Simulation summary

Y3Rh2AuIn3 (space group P31m), neutral Rh vacancy, 27 atoms per supercell, pure elements as reference by DFT (PBEsol) => defect formation energy 1.6 eV
Pt5InGe (space group P4/mmm), neutral In vacancy, 28 atoms per supercell, pure elements as reference by r2SCAN+SOC => defect formation energy 3.3 eV
Fe5Ge (space group P-3m1), neutral Fe vacancy (next to 11 Fe and 3 Ge), 36-atom cell, Fe-rich growth conditions by DFT (r2SCAN) => defect formation energy 1.0 eV
La3In4Ge (space group I4/mcm), neutral Ge vacancy, 32 atoms per supercell, pure elements as reference by DFT (PBEsol) => defect formation energy 1.4 eV
Pb2CdSe2Te (space group P-3m1), neutral Cd vacancy, 24 atoms per supercell, pure elements as reference by DFT (r2SCAN) => defect formation energy 2.2 eV
AgGa2Al5 (space group C2/m), neutral Ga vacancy, 32 atoms per supercell, pure elements as reference by optB86b-vdW (remark: doubtful: it includes the strain energy of another functional's geometry) => defect formation energy 0.4 eV
ordered InTe0.125S0.25Se0.625 (space group P3m1), neutral Se vacancy (site 5 of 5), 48 atoms per supercell, pure elements as reference by optB88-vdW (remark: doubtful: it includes the strain energy of another functional's geometry) => defect formation energy 2.0 eV
HfSiC2 (space group Pmc21), neutral Si-on-Hf antisite, 32-atom cell, from the pure elements by revTPSS (remark: doubtful: it includes the strain energy of another functional's geometry) => defect formation energy 1.0 eV
Ti9ZnIn2 (space group P4/mmm), neutral O interstitial defect, 24 atoms per supercell, pure elements as reference by DFT (r2SCAN) => defect formation energy -5.9 eV
AgCN4H4 (space group P-1), neutral N-on-Ag antisite, 40-atom cell, from the pure elements by HSE06+D3(BJ) (remark: doubtful: it includes the strain energy of another functional's geometry) => defect formation energy 3.7 eV
LaAg8Zn4 (space group C2/m), neutral C interstitial, 26-atom cell, from the pure elements by r2SCAN+D3(BJ)+SOC (remark: doubtful: it includes the strain energy of another functional's geometry) => defect formation energy 2.4 eV
Sc3In2GaN6 (space group P-3m1), neutral O interstitial defect, 36 atoms per supercell, pure elements as reference by hybrid DFT (HSE06) (remark: doubtful: it includes the strain energy of another functional's geometry) => defect formation energy 0.0 eV
Sc6NiGa2 (space group P-62m), neutral Sc vacancy (13-fold site), 27 atoms per supercell, pure elements as reference by hybrid DFT (HSE06) (remark: doubtful: it includes the strain energy of another functional's geometry) => defect formation energy 2.4 eV
CrIn2Se4 (space group Imma), neutral In antisite on the Se site (next to 2 Cr and 2 In), 28 atoms per supercell, pure elements as reference by DFT (PBEsol) => defect formation energy 2.1 eV
ordered Hg0.5Zn0.5S (space group Pm), neutral Zn antisite on the Hg site (site 3 of 3), 24 atoms per supercell, pure elements as reference by DFT (LDA) (remark: doubtful: it includes the strain energy of another functional's geometry) => defect formation energy -1.0 eV
Sc4CoPd2Zn (space group R-3m), neutral Sc vacancy (next to 3 Co, 4 Pd, 6 Sc and 1 Zn), 32-atom cell, from the pure elements by BEEF-vdW (remark: doubtful: it includes the strain energy of another functional's geometry) => defect formation energy 1.3 eV